At the HSE06 hybrid DFT level, interstitial H in BaAg2MgV2O8 [P-3] shows a (0/+1) CTL above the VBM of 2.58 eV and a donor ionization energy (0/+1) of 1.84 eV.